Simulation summary

Hf3Zr5N2 (Ibam) | r2SCAN meta-GGA | magnetization M 0.00 Bohr magnetons per atom
TiHf2N3 (P-3m1), (01-13) surface plane | r2SCAN meta-GGA | E_vac − E_F 2.84 eV
shimazakiite-4O (Ca2B2O5) | r2SCAN meta-GGA | elongation ratio of the Wulff shape 1.363 | equilibrium morphology flatness 1.67 | area fraction of the dominant facet family in the Wulff shape 32 % | average surface energy γ_avg of the Wulff particle 0.95 J m-2 | formation energy ΔE_f for a 5 nm crystallite -2.967 eV/atom | particle sphericity from the Wulff construction 0.86
Sn4Ag4Sr3 (Immm) | r2SCAN meta-GGA | shear modulus G 18 GPa | tensile modulus 49 GPa